{"formula": "orthorhombic Cr₃BP", "sg": "Cmcm", "xc": "DFT-PBEsol", "computed E_gap [eV]": 0.00}